Calculations on SrPt2Al (Pnma) with r²SCAN yield an electrons per atom (filled shells, Pt 5d) of 9.3, a band centre from the Fermi level (filled shells, Pt 5d) of -3.08 eV, an electrons per atom (filled shells, Al 3p) of 2.1 and a band centre from the Fermi level (filled shells, Al 3p) of -3.59 eV.
Calculations on Cs2RbYCl6 (Pmmn) with r2SCAN+rVV10 yield an electrons per atom (filled shells, Cs 5p) of 6.0, a band centre from the valence band top (filled shells, Cs 5p) of -6.03 eV, an electrons per atom (filled shells, Rb 4p) of 6.0, a band centre from the valence band top (filled shells, Rb 4p) of -8.20 eV, an electrons per atom (filled shells, Y 4d) of 1.6 and an electrons per atom (filled shells, Cl 3p) of 5.6.
With r²SCAN, we obtain for La4FeSn (P-1) an electrons per atom (filled shells, Sn 5s) of 1.4, a band centre from the Fermi level (filled shells, Sn 5s) of -7.11 eV, an electrons per atom (filled shells, Sn 5p) of 2.9 and a band centre from the Fermi level (filled shells, Sn 5p) of -1.81 eV.
Calculations on Ca3AgGa3Si2 (P-62m) with r²SCAN yield an electrons per atom (filled shells, Si 3p) of 3.5 and a band centre from the Fermi level (filled shells, Si 3p) of -2.42 eV.
With r²SCAN, we obtain for C15 TiFe2 an electrons per atom (filled shells, Ti 3d) of 2.9, a band centre from the Fermi level (filled shells, Ti 3d) of -2.09 eV, an electrons per atom (filled shells, Fe 3d) of 6.8 and a band centre from the Fermi level (filled shells, Fe 3d) of -2.71 eV.
With r²SCAN, we obtain for Y7Pd2Te2 (Imm2) an electrons per atom (filled shells, Te 5p) of 4.5 and a band centre from the Fermi level (filled shells, Te 5p) of -4.17 eV.
With r²SCAN, we obtain for Zr6In2S (Fm-3m) an electrons per atom (filled shells, Zr 4d) of 3.1, a band centre from the valence band top (filled shells, Zr 4d) of -1.52 eV, an electrons per atom (filled shells, In 5s) of 1.2, a band centre from the valence band top (filled shells, In 5s) of -5.83 eV, an electrons per atom (filled shells, In 5p) of 2.5 and a band centre from the valence band top (filled shells, In 5p) of -2.02 eV.
Calculations on SrPt2S3 (P41212) with r²SCAN yield an electrons per atom (filled shells, Pt 5d) of 8.7, a band centre from the valence band top (filled shells, Pt 5d) of -2.87 eV, an electrons per atom (filled shells, S 3p) of 4.7 and a band centre from the valence band top (filled shells, S 3p) of -3.49 eV.
With r²SCAN, we obtain for HoAuIn (P-62m) an electrons per atom (filled shells, Ho 5d) of 2.1, a band centre from the Fermi level (filled shells, Ho 5d) of -2.64 eV, an electrons per atom (filled shells, Au 5d) of 9.5, a band centre from the Fermi level (filled shells, Au 5d) of -5.34 eV, an electrons per atom (filled shells, In 5s) of 1.2 and a band centre from the Fermi level (filled shells, In 5s) of -6.12 eV.
Calculations on IrPdP (P4/nmm) with r²SCAN yield an electrons per atom (filled shells, Ir 5d) of 7.9, a band centre from the Fermi level (filled shells, Ir 5d) of -4.23 eV, an electrons per atom (filled shells, Pd 4d) of 9.3, a band centre from the Fermi level (filled shells, Pd 4d) of -3.14 eV, an electrons per atom (filled shells, P 3p) of 3.4 and a band centre from the Fermi level (filled shells, P 3p) of -6.22 eV.
Calculations on LaYPdCu (F-43m) with r²SCAN yield an electrons per atom (filled shells, La 5d) of 2.5, a band centre from the Fermi level (filled shells, La 5d) of -2.13 eV, an electrons per atom (filled shells, La 4f) of 0.2, a band centre from the Fermi level (filled shells, La 4f) of -2.02 eV, an electrons per atom (filled shells, Y 4d) of 1.9 and a band centre from the Fermi level (filled shells, Y 4d) of -2.14 eV.
With r²SCAN, we obtain for CrRh4IrGa2 (P4/mmm) an electrons per atom (filled shells, Ga 4s) of 1.2, a band centre from the Fermi level (filled shells, Ga 4s) of -7.34 eV, an electrons per atom (filled shells, Ga 4p) of 2.2 and a band centre from the Fermi level (filled shells, Ga 4p) of -4.03 eV.